Calculated properties

compound & symmetry & case & measured & theory & remark & result \\
\hline
CaSnZnCdO₄ & Pm, monoclinic & - & - & r2SCAN meta-GGA & - & hole eff. mass (directional harmonic avg.) 1.110 m_0 \\
tetragonal VZn$_8$ & I4/mmm & - & - & GGA-PBEsol & - & atomic volume 13.7 Å^3/atom \\
tetragonal YTaO$_4$ (yttrium tantalate) & I4$_1$md & - & YTaO4 (phase not stated): density = 7.5 g/cm³ (Nb-activated phosphor) & HSE06 hybrid DFT & - & unit-cell edge length a 6.902 angstrom; lattice constant c 6.605 angstrom; calculated density 7.048 g/cm^3; average nearest-neighbor distance 1.998 angstrom; shortest interatomic distance 1.892 angstrom \\
hexagonal CaCu$_2$Al & P6$_3$/mmc & - & - & N12 & - & density of states within about 0.2 eV of the Fermi energy 0.451 states/eV per atom \\
orthorhombic BaSrTa$_2$O$_7$ & Immm & F substitutional on O (F$_{O}$) (site 4 of 5), substitution level 1/28 & - & r2SCAN meta-GGA & doubtful: the moment doesn't fit the electron count, so bands are partly filled on this k-mesh & total spin magnetic moment of the cell 0.556 μB; largest atomic spin magnetic moment 0.073 μB \\
CsAlH2 & Cmcm & - & - & vdW-DF & doubtful: it includes the strain energy of another functional's geometry & enthalpy of formation -0.43 eV atom⁻¹ \\
La6Ge2AsTe3 & P-1 & neutral Ge interstitial, 36-atom cell & - & GGA-PBEsol & - & density of states within about 0.4 eV of the Fermi energy 0.354 states/eV per atom \\
tetragonal Mg$_3$WPt$_{12}$ & P4/mmm & Sn substitutional on Mg (Sn$_{Mg}$) (site 1 of 2), substitution level 1/6 & - & HSE06 hybrid DFT & - & density of states within about 0.4 eV of the Fermi energy 0.477 states/eV per atom \\
tetragonal Cd$_2$OSe (110) surface & I$\bar{4}$2d & 5.9 Å thin film & - & r2SCAN meta-GGA & - & ionization potential (IP) 5.75 eV \\
tetragonal MnAgIn$_2$Se$_4$ & I$\bar{4}$2m & - & - & MS-PBEl & - & density of states within about 0.4 eV of the Fermi energy 0.310 states/eV per atom; degree of spin polarisation around E$_F$ -27.98 %; largest atomic spin magnetic moment 4.319 μB \\
orthorhombic Ti$_3$MoRh (001) surface & Cmcm & 6.6 Å thin film & - & GGA-PBEsol & - & workfunction 4.52 eV \\
RhPdAs & P-62m & (10-10) surface, 16.7 Å film & - & r2SCAN+D3(BJ) & - & E$_{surf}$ 1.94 J/m2 \\